DFT-PBEsol predicts that a neutral Sn antisite on the Pb site in rhombohedral SnPbSSe in R3m (28-atom simulation cell, with respect to the elemental phases) (remark: doubtful) has a formation energy of 0.18 eV.
Experiment gives bulk SiC (3C, F-43m) a smallest direct gap of 6.0 eV (298 K). DFT-PBE predicts that the (10-10) facet of 4H-SiC (8.1 Å film with H-terminated surfaces) has a computed minimum direct band gap of 2.751 eV.
DFT (r2SCAN) gives Ti substituting for vanadium in cubic VC (1 in every 16 substituted) a density of states within about 0.4 eV of the Fermi energy of 0.532 states/eV per atom.
HSEsol gives the (010) facet of monoclinic Cd2Hg3Se2Te3 in Cm (4.6 Å slab) an electron affinity χ of 3.63 eV.